Simulation summary

Task: estimate the DFT-r2SCAN result for a neutral C interstitial in Ni6In2C (Fm-3m) (36-atom cell).
Answer: density of states within about 0.4 eV of the Fermi energy 0.553 states/eV per atom

Task: estimate the BEEF-vdW result for vanadium on a lattice site in Ni (on 1 of 27 sublattice sites) (remark: doubtful).
Answer: density of states within about 0.4 eV of the Fermi energy 1.481 states/eV per atom, spin polarization near the Fermi level -57.07 %, M_tot per cell 12.55 μ_B and largest on-site spin moment 0.613 μ_B

Q: What does AM05 give for Ti on the Ca site (Ti_Ca) in Ca2PdIn8 (P4/mmm) (x_Ti = 25%)?
A: The density of states within about 0.4 eV of the Fermi energy is 0.430 states/eV per atom.

Q: What does AM05 give for TaNbCr2Mo8 (C2/m)?
A: The density of states within about 0.4 eV of the Fermi energy is 0.612 states/eV per atom.

Task: estimate the HSEsol result for a neutral Si vacancy (V_Si) in Ge3Si (R-3) (64 atoms/cell).
Answer: density of states within about 0.4 eV of the Fermi energy 0.112 states/eV per atom

Q: What does r2SCAN+SOC give for Ca4AuBi3 (P4/mmm)?
A: The density of states within about 0.4 eV of the Fermi energy is 0.301 states/eV per atom.

Q: What does DFT-r2SCAN give for MnNi6Ga (P4/mmm)?
A: The density of states within about 0.4 eV of the Fermi energy is 0.624 states/eV per atom, the spin polarization near the Fermi level is -31.92 % and the largest on-site spin moment is 3.609 μ_B.

Q: What does SCAN+rVV10 give for BaMg6Ga4 (P-6m2)?
A: The density of states within about 0.4 eV of the Fermi energy is 0.315 states/eV per atom.

Q: What does DFT-r2SCAN give for Pd on the Pt site (Pd_Pt) (next to 12 Pt) in Pt7Sn (Fm-3m) (on 1 of 28 sublattice sites)?
A: The density of states within about 0.4 eV of the Fermi energy is 0.955 states/eV per atom.

Task: estimate the DFT-r2SCAN result for HgSb2 (P-3m1).
Answer: density of states within about 0.4 eV of the Fermi energy 0.316 states/eV per atom

Task: estimate the DFT-PBEsol result for Pb on the Ga site (Pb_Ga) in BaAgGaGe2 (I-4m2) (on 1 of 5 sublattice sites).
Answer: density of states within about 0.4 eV of the Fermi energy 0.340 states/eV per atom

Task: estimate the optPBE-vdW result for HfTiCu2Ge4 (P4mm).
Answer: density of states within about 0.4 eV of the Fermi energy 0.415 states/eV per atom

Task: estimate the DFT-PBEsol result for Y4Ni3PdAs4 (Pmm2).
Answer: density of states within about 0.4 eV of the Fermi energy 0.420 states/eV per atom

Task: estimate the DFT (LDA) result for Sn3Ge11 (R3m).
Answer: density of states within about 0.4 eV of the Fermi energy 0.077 states/eV per atom

Q: What does HSE12 give for Sc on the Hf site (Sc_Hf) in HfGe2 (P3212) (on 1 of 9 sublattice sites)?
A: The density of states within about 0.4 eV of the Fermi energy is 0.294 states/eV per atom.

Task: estimate the DFT-HSE06 result for Sc on the Ti site (Sc_Ti) (next to 4 Cu and 4 Ru) in Ti4Ru3Cu (Pmmm) (on 1 of 16 sublattice sites).
Answer: density of states within about 0.4 eV of the Fermi energy 0.426 states/eV per atom

Task: estimate the DFT-HSE06 result for a neutral Ti-on-Rh antisite (Ti_Rh) in TiRhCo2 (P4/mmm) (32 atoms/cell).
Answer: density of states within about 0.4 eV of the Fermi energy 0.508 states/eV per atom

Q: What does r2SCAN+rVV10 give for Sb substituting for As (site 2 of 3) in La2VRh3As4 (C222) (1 in 12)?
A: The density of states within about 0.4 eV of the Fermi energy is 0.463 states/eV per atom, the spin polarization near the Fermi level is 9.24 %, the M_tot per cell is 6.728 μ_B and the largest on-site spin moment is 2.211 μ_B.

Q: What does DFT-r2SCAN give for MgSc2Mn (P4/mmm)?
A: The density of states within about 0.4 eV of the Fermi energy is 0.919 states/eV per atom, the spin polarization near the Fermi level is -31.82 % and the largest on-site spin moment is 3.027 μ_B.

Task: estimate the DFT-HSE06 result for Hf3Co2Cu3 (P31m).
Answer: density of states within about 0.4 eV of the Fermi energy 0.400 states/eV per atom

Task: estimate the DFT-HSE06 result for a neutral O interstitial in TaAl2 (Pnma) (24-atom cell).
Answer: density of states within about 0.4 eV of the Fermi energy 0.304 states/eV per atom

Q: What does DFT-PBEsol give for Ba2Ti6O13 (C2/m)?
A: The density of states within about 0.4 eV of the Fermi energy is 0.304 states/eV per atom.

Q: What does DFT-PBEsol give for CaNi5 (P6/mmm)?
A: The density of states within about 0.4 eV of the Fermi energy is 1.477 states/eV per atom, the spin polarization near the Fermi level is -37.72 % and the largest on-site spin moment is 0.483 μ_B.

Q: What does DFT-r2SCAN give for Ba2AgO3 (Immm)?
A: The density of states within about 0.4 eV of the Fermi energy is 0.113 states/eV per atom.

Task: estimate the optB86b-vdW result for Lu substituting for Sc in Ba3Sc2ZrO9 (P-3m1) (1 in 4).
Answer: density of states within about 0.4 eV of the Fermi energy 0.854 states/eV per atom

Q: What does DFT-HSE06 give for Au4InSn5 (C2/m)?
A: The density of states within about 0.4 eV of the Fermi energy is 0.330 states/eV per atom.

Q: What does optB88-vdW give for a neutral La vacancy (V_La) (next to 2 Pd and 1 Pt) in La8PtPd5 (I-4) (28 atoms/cell)?
A: The density of states within about 0.4 eV of the Fermi energy is 0.907 states/eV per atom.

Task: estimate the WC result for Zn on the Fe site (Zn_Fe) (site 6 of 7) in MnFe7Pt3Ni3 (P4mm) (x_Zn = 14.3%).
Answer: density of states within about 0.4 eV of the Fermi energy 0.844 states/eV per atom, spin polarization near the Fermi level -32.37 %, M_tot per cell 22.39 μ_B and largest on-site spin moment 2.931 μ_B

Task: estimate the HISS result for GeSi5C5Sn (Pm).
Answer: density of states within about 0.4 eV of the Fermi energy 0.044 states/eV per atom

Q: What does r2SCAN+SOC give for Ga substituting for Al in Ba2WAlO6 (Fm-3m) (1 in 4)?
A: The density of states within about 0.4 eV of the Fermi energy is 0.432 states/eV per atom.

Q: What does r2SCAN+rVV10 give for neutral interstitial B (B_i) in NaBa2Ta3O9 (P-3m1) (30 atoms/cell)?
A: The density of states within about 0.4 eV of the Fermi energy is 0.183 states/eV per atom.

Task: estimate the HSE12s result for neutral interstitial Y (Y_i) in MgY2S3 (P-3m1) (24 atoms/cell).
Answer: density of states within about 0.4 eV of the Fermi energy 0.327 states/eV per atom